{"compound": "gas-phase ion-pair formation e⁻ + Si(OMe)3(dmp) → Si(OMe)3⁻ + dmp⁺ (rearranged) + e⁻", "system": "dmp: 3-dimethylaminopropyl", "method": "ωB97M-V//ωB97X-D3(BJ)", "remark": "not checked against measurements", "thermochemical threshold energy at 0 K [eV]": 7.54}
{"compound": "gas-phase dissociative ionization e⁻ + YCp2H → YCpH⁺ + Cp + 2 e⁻", "method": "ωB97M-V//ωB97X-D3(BJ)", "remark": "not checked against measurements", "thermochemical threshold energy at 0 K [eV]": 10.04}
{"compound": "gas-phase dissociative electron attachment e⁻ + La(allyl)3 → La(allyl)2 + allyl⁻", "method": "ωB97M-V//ωB97X-D3(BJ)", "remark": "not checked against measurements", "thermochemical threshold energy at 0 K [eV]": 2.62}
{"compound": "gas-phase dissociative ionization e⁻ + Sc(NH2)(NEtMe)2 → Sc(NEtMe)2⁺ (rearranged) + NH2 + 2 e⁻", "method": "PBE0-D3(BJ)//ωB97X-D3(BJ)", "remark": "not checked against measurements", "thermochemical threshold energy at 0 K [eV]": 9.00}
{"compound": "gas-phase dissociative ionization e⁻ + Co(acac)(C4H6) → Co(C4H6)⁺ + acac + 2 e⁻", "system": "acac: acetylacetonato, ligand: butadiene", "method": "PBE0-D3(BJ)//ωB97X-D3(BJ)", "remark": "not checked against measurements", "thermochemical threshold energy at 0 K [eV]": 10.67}
{"compound": "the gas-phase dissociative electron attachment e⁻ + Mg(SiMe3)Cl → Mg(SiMe3)⁻ + Cl", "method": "B2GP-PLYP-D3(BJ)//ωB97X-D3(BJ)", "remark": "not checked against measurements", "thermochemical threshold energy at 0 K [eV]": 3.97}
{"compound": "gas-phase ion-pair formation e⁻ + CoCp(NCMe) → Co(NCMe)⁺ + Cp⁻ + e⁻", "system": "NCMe: acetonitrile", "method": "r2SCAN-D4//ωB97X-D3(BJ)", "remark": "not checked against measurements; a ground state's spin is unsure", "thermochemical threshold energy at 0 K [eV]": 8.18}
{"compound": "gas-phase ion-pair formation e⁻ + Pt(CO)2(NCMe) → Pt(CO)2⁻ + MeCN⁺ + e⁻", "system": "NCMe: acetonitrile", "method": "r2SCAN-D4//ωB97X-D3(BJ)", "remark": "not checked against measurements", "thermochemical threshold energy at 0 K [eV]": 11.13}
{"compound": "the gas-phase dissociative electron attachment e⁻ + Sc(NH2)(OEt)2 → Sc(NH2)(OEt) + OEt⁻", "method": "B2GP-PLYP-D3(BJ)//ωB97X-D3(BJ)", "remark": "not checked against measurements", "thermochemical threshold energy at 0 K [eV]": 3.47}
{"compound": "gas-phase ion-pair formation e⁻ + Sc(OH)(OEt)2 → Sc(OH)(OEt)⁺ + OEt⁻ + e⁻", "method": "ωB97M-V//ωB97X-D3(BJ)", "remark": "not checked against measurements", "thermochemical threshold energy at 0 K [eV]": 9.04}
{"compound": "gas-phase dissociative ionization e⁻ + Cu(dmae)2 → Cu(dmae) + dmae⁺ (rearranged) + 2 e⁻", "system": "dmae: 2-dimethylaminoethoxo", "method": "PBE0-D3(BJ)//ωB97X-D3(BJ)", "remark": "not checked against measurements", "thermochemical threshold energy at 0 K [eV]": 8.48}
{"compound": "the gas-phase dissociative electron attachment e⁻ + TeH(hmds) → Te(hmds)⁻ + H", "system": "hmds: bis(trimethylsilyl)amido", "method": "ωB97M-V//ωB97X-D3(BJ)", "remark": "not checked against measurements", "thermochemical threshold energy at 0 K [eV]": 0.51}